First-principles data

ScZrN2 (P4/mmm, no. 123) was studied in r²SCAN, where its spin polarization of the current (negative for minority spin) equals 0.00 %, its minimum plasma frequency over all directions equals 6.50 eV, its intraband plasma frequency maximised over crystal directions equals 6.55 eV, its ρλ equals 11.1 10⁻¹⁶ Ω m², its (ρλ)_min (best transport axis) equals 11.0 10⁻¹⁶ Ω m² and its product of bulk resistivity and mean free path along the least favourable axis equals 11.2 10⁻¹⁶ Ω m². Within r²SCAN, SrZnGa (P63/mmc) is found to have a spin polarization of the current (negative for minority spin) of -24 %, a minimum plasma frequency over all directions of 4.33 eV, an intraband plasma frequency maximised over crystal directions of 4.57 eV, a ρλ of 15.3 10⁻¹⁶ Ω m², a (ρλ)_min (best transport axis) of 15.0 10⁻¹⁶ Ω m² and a product of bulk resistivity and mean free path along the least favourable axis of 16.0 10⁻¹⁶ Ω m². Within r2SCAN+rVV10, CoIn4 (P4/mmm, no. 123) is found to have a spin polarization of the current (negative for minority spin) of 0.00 %, a root-mean-square Fermi speed ⟨v_F²⟩^(1/2) of 6.21 10⁵ m/s, a minimum plasma frequency over all directions of 3.92 eV, a ρλ of 13.2 10⁻¹⁶ Ω m², a (ρλ)_min (best transport axis) of 11.1 10⁻¹⁶ Ω m² and a product of bulk resistivity and mean free path along the least favourable axis of 21.1 10⁻¹⁶ Ω m². Y2Pd2In (P4/mbm, no. 127) was studied in r²SCAN, where its spin polarization of the current (negative for minority spin) equals 0.00 %, its minimum plasma frequency over all directions equals 3.15 eV, its intraband plasma frequency maximised over crystal directions equals 4.30 eV, its ρλ equals 19.5 10⁻¹⁶ Ω m², its (ρλ)_min (best transport axis) equals 14.8 10⁻¹⁶ Ω m² and its product of bulk resistivity and mean free path along the least favourable axis equals 23.1 10⁻¹⁶ Ω m². inverse perovskite Sc3AlN was studied in r²SCAN, where its spin polarization of the current (negative for minority spin) equals 0.00 %, its minimum plasma frequency over all directions equals 3.09 eV, its intraband plasma frequency maximised over crystal directions equals 3.09 eV, its ρλ equals 18.9 10⁻¹⁶ Ω m², its (ρλ)_min (best transport axis) equals 18.9 10⁻¹⁶ Ω m² and its product of bulk resistivity and mean free path along the least favourable axis equals 18.9 10⁻¹⁶ Ω m². Y3N2 (R-3m, no. 166) was studied in r²SCAN, where its spin polarization of the current (negative for minority spin) equals 0.00 %, its minimum plasma frequency over all directions equals 1.45 eV, its intraband plasma frequency maximised over crystal directions equals 3.38 eV, its ρλ equals 22.0 10⁻¹⁶ Ω m², its (ρλ)_min (best transport axis) equals 16.0 10⁻¹⁶ Ω m² and its product of bulk resistivity and mean free path along the least favourable axis equals 91.8 10⁻¹⁶ Ω m². Within r2SCAN+rVV10, PdZnIn (Cmcm, no. 63) is found to have a spin polarization of the current (negative for minority spin) of 0.00 %, a root-mean-square Fermi speed ⟨v_F²⟩^(1/2) of 9.79 10⁵ m/s, a minimum plasma frequency over all directions of 5.00 eV, a ρλ of 12.6 10⁻¹⁶ Ω m², a (ρλ)_min (best transport axis) of 9.9 10⁻¹⁶ Ω m² and a product of bulk resistivity and mean free path along the least favourable axis of 17.9 10⁻¹⁶ Ω m². AuBi2 (Pa-3, no. 205) was studied in r2SCAN+rVV10, where its spin polarization of the current (negative for minority spin) equals 0.00 %, its root-mean-square Fermi speed ⟨v_F²⟩^(1/2) equals 7.80 10⁵ m/s, its minimum plasma frequency over all directions equals 4.94 eV, its ρλ equals 16.5 10⁻¹⁶ Ω m², its (ρλ)_min (best transport axis) equals 16.5 10⁻¹⁶ Ω m² and its product of bulk resistivity and mean free path along the least favourable axis equals 16.5 10⁻¹⁶ Ω m². Within r²SCAN, PdTe2 (P-3m1, no. 164) is found to have a spin polarization of the current (negative for minority spin) of 0.00 %, a minimum plasma frequency over all directions of 5.26 eV, an intraband plasma frequency maximised over crystal directions of 5.76 eV, a ρλ of 13.5 10⁻¹⁶ Ω m², a (ρλ)_min (best transport axis) of 12.9 10⁻¹⁶ Ω m² and a product of bulk resistivity and mean free path along the least favourable axis of 14.8 10⁻¹⁶ Ω m². Within r²SCAN, Zr3Si2 (P4/mbm, no. 127) is found to have a spin polarization of the current (negative for minority spin) of 0.00 %, a minimum plasma frequency over all directions of 3.38 eV, an intraband plasma frequency maximised over crystal directions of 3.85 eV, a ρλ of 13.9 10⁻¹⁶ Ω m², a (ρλ)_min (best transport axis) of 11.7 10⁻¹⁶ Ω m² and a product of bulk resistivity and mean free path along the least favourable axis of 15.4 10⁻¹⁶ Ω m². Sc3As2S (Immm, no. 71) was studied in r²SCAN, where its spin polarization of the current (negative for minority spin) equals 0.00 %, its minimum plasma frequency over all directions equals 3.83 eV, its intraband plasma frequency maximised over crystal directions equals 4.37 eV, its ρλ equals 19.8 10⁻¹⁶ Ω m², its (ρλ)_min (best transport axis) equals 18.1 10⁻¹⁶ Ω m² and its product of bulk resistivity and mean free path along the least favourable axis equals 22.8 10⁻¹⁶ Ω m². Within r²SCAN, In3Se2S2 (R-3m, no. 166) is found to have a spin polarization of the current (negative for minority spin) of 0.00 %, a minimum plasma frequency over all directions of 0.98 eV, an intraband plasma frequency maximised over crystal directions of 4.01 eV, a ρλ of 38.1 10⁻¹⁶ Ω m², a (ρλ)_min (best transport axis) of 26.3 10⁻¹⁶ Ω m² and a product of bulk resistivity and mean free path along the least favourable axis of 362.9 10⁻¹⁶ Ω m². Within r²SCAN, KPd2Pb (P63/mmc) is found to have a spin polarization of the current (negative for minority spin) of 0.00 %, a minimum plasma frequency over all directions of 1.46 eV, an intraband plasma frequency maximised over crystal directions of 5.24 eV, a ρλ of 19.9 10⁻¹⁶ Ω m², a (ρλ)_min (best transport axis) of 14.2 10⁻¹⁶ Ω m² and a product of bulk resistivity and mean free path along the least favourable axis of 105.5 10⁻¹⁶ Ω m². Th4B2C4O (C2/m, no. 12) was studied in r²SCAN, where its spin polarization of the current (negative for minority spin) equals 0.00 %, its minimum plasma frequency over all directions equals 1.68 eV, its intraband plasma frequency maximised over crystal directions equals 2.37 eV, its ρλ equals 39.7 10⁻¹⁶ Ω m², its (ρλ)_min (best transport axis) equals 33.1 10⁻¹⁶ Ω m² and its product of bulk resistivity and mean free path along the least favourable axis equals 57.3 10⁻¹⁶ Ω m². Mo2OsB2 (Pnnm, no. 58) was studied in r²SCAN, where its spin polarization of the current (negative for minority spin) equals 0.00 %, its minimum plasma frequency over all directions equals 3.21 eV, its intraband plasma frequency maximised over crystal directions equals 4.33 eV, its ρλ equals 12.6 10⁻¹⁶ Ω m², its (ρλ)_min (best transport axis) equals 9.6 10⁻¹⁶ Ω m² and its product of bulk resistivity and mean free path along the least favourable axis equals 17.6 10⁻¹⁶ Ω m². Within r²SCAN, LaRh6Si4 (P-6m2, no. 187) is found to have a spin polarization of the current (negative for minority spin) of 0.00 %.